Computed values

According to transition-state theory on r²SCAN+rVV10, the reaction O-BF2* + H2O → O-BF(OH)* + HF (co-reactant's ligand exchange; following O-H* + BF3 → O-BF2* + HF; the grafted B is bonded to one O of the surface) on α-cristobalite SiO$_{2}$(101) at a hydroxyl coverage of 4.9 nm⁻² (one OH per silanol Si) (A$_{cell}$ = 1.63 nm²) (remark: this method missed its lab check on barriers; the products lie above the transition state) has a log10 of the rate constant of crossing the barrier in s⁻¹ (from the adsorbed state, 300 °C) of 6.6 and a log10 of the rate constant of crossing the barrier in s⁻¹ (from the adsorbed state, 400 °C) of 7.5.
At the HSE06 on r²SCAN geometries level, an In atom (bonded to 5 O; 2.66 Å from the defect) at interstitial H (charge -1; as a hydroxyl; nearest metals Ga at 2.6 Å, In at 2.7 Å, Ga at 2.8 Å, Ga at 2.9 Å and Ga at 3.2 Å) in indium gallium oxide (amorphous, 1 In per 5 Ga) (remark: such values missed their lab check, which had only other elements; a learned potential made the glass; metals trap two of the electrons, and in HSE06 such forms are almost never as stable as charge +1; includes a lasting rearrangement of the glass) shows a quadrupole coupling C_Q of ¹¹⁵In of -355 MHz.
At the r²SCAN molecular dynamics level, one impact of a neutral 50 eV Ar atom on F-Si(100)(2×1) with one Si-F bond on each dimer atom (θ = 55°, impact parameters 1.84 Å to F at 1.5 Å above the top and 1.23 Å to F at 1.5 Å above the top, T = 0 K, depth z positive into the slab from the highest host atom, z < 0 above it) (remark: one trajectory, not a mean) shows a gain in potential energy (at 26.2 fs) of 1.31 eV, a gain in potential energy (at 30.5 fs) of 2.73 eV, a gain in potential energy (at 42.4 fs) of 12.17 eV, a gain in potential energy (at 53.2 fs) of 11.03 eV, a gain in potential energy (at 107.4 fs) of 24.67 eV and a gain in potential energy (at 257 fs) of 27.27 eV.
According to HSE06 (partly with r²SCAN force constants) + T-matrix and Boltzmann transport, interstitial As in magnesia (MgO) (Fm$\bar{3}$m) (charge state -1, free-carrier scattering neglected, defect concentration 1 × 10²⁰ cm⁻³, T = 300 K, RTA) (remark: the same calculation in r2SCAN missed its lab check on dopants that give free carriers; the defect's scattering is probably a little low) has a phonon frequency (below which 50% of the heat is carried) of 6.3 THz and a phonon mean free path (below which 50% of the heat is carried) of 17 nm.